{"formula": "5-layer stack of WSe2 in AbA CaC BcB CaC AbA stacking", "case": "atomic planes listed from the bottom, A/B/C for anions and a/b/c for cations", "xc": "LDA", "remark": "not checked against measurements; the LDA lacks long-range dispersion", "interlayer binding energy per unit area per interface [meV/Å^2]": 12.44}
{"formula": "parallel InSe bilayer along the AbbA BccB → AbbA CaaC sliding path", "case": "+1% in-plane biaxial strain, sites labeled bottom to top, uppercase for anions and lowercase for cations", "xc": "LDA", "remark": "not checked against measurements; the LDA lacks long-range dispersion", "interlayer binding energy [meV/Å^2]": 10.55}
{"formula": "2D heterojunction of monolayer ZrS2 and polar α-In2Se3-structured monolayer Ga2Se3", "case": "1×1-on-1×1 heterostructure, misfit strain in the polar layer, its tetrahedral side in contact, its dipole directed toward ZrS2", "xc": "r²SCAN+rVV10", "remark": "not checked against measurements; rough, as the gap is nearly or fully closed", "interlayer binding energy [meV/Å^2]": 17.47, "vertical separation between the closest atomic planes of neighboring layers [Å]": 3.110, "interlayer electron transfer (polar layer → ZrS2) [×10¹² cm⁻²]": 13.18}
{"formula": "a 3-layer stack of GaS in AbbA BccB CbbC stacking", "case": "sites lettered from the bottom, anions in capitals", "xc": "LDA", "remark": "not checked against measurements; the LDA lacks long-range dispersion", "interlayer binding energy per unit area per interface [meV/Å^2]": 8.47}
{"formula": "bilayer of α-In2Se3 (fourfold side down) sliding from AbBcA BaAcB to AbBcA CbBaC stacking", "case": "atomic planes listed from the bottom, A/B/C for anions and a/b/c for cations", "xc": "LDA", "remark": "not checked against measurements; rough, as the gap is nearly or fully closed; a layer's own planes slip at some shifts, so it may keep its form only by symmetry; the LDA lacks long-range dispersion", "interlayer binding energy (in AbBcA CbBaC stacking) [meV/Å²]": 11.41}
{"formula": "a bilayer of MoSSe (S-Mo-Se from the bottom) on MoSe2 sliding from AbA BaB to AbA CbC stacking", "case": "sites lettered from the bottom, anions in capitals, strained to a common lattice", "xc": "LDA", "remark": "not checked against measurements; the LDA lacks long-range dispersion", "interlayer binding energy for AbA BaB stacking [meV/Å^2]": 13.55}
{"formula": "an antiparallel bilayer of HfS2 sliding from AbC AcB to AbC BaC stacking", "case": "sites lettered from the bottom, anions in capitals", "xc": "rev-vdW-DF2", "remark": "not checked against measurements; sensitive to the choice of valence shells", "interlayer binding energy [meV/Å^2]": 17.81, "sliding energy barrier [meV per unit cell]": 11.74, "interlayer sliding barrier per unit area [meV/Å^2]": 1.036, "maximum shear stress along the interlayer sliding path [MPa]": 250}
{"formula": "5-layer stack of MoS2 in AbA CaC AbA CaC AcA stacking", "case": "atomic planes listed from the bottom, A/B/C for anions and a/b/c for cations", "xc": "r²SCAN+rVV10", "remark": "not checked against measurements", "interlayer binding energy per unit area per interface [meV/Å^2]": 22.19, "electrostatic potential jump from the vacuum below to the vacuum above [mV]": 55.5, "P_2D (out of plane, positive upward) [pC/m]": 0.491}